First-principles data

| compound | space group | case | functional | density of states within about 0.4 eV of the Fermi level [states/eV per atom] |
|---|---|---|---|---|
| In3GaBi4 | P-43m | Sn substituting for Ga, 1 in 4 | DFT (PBEsol) | 0.519 |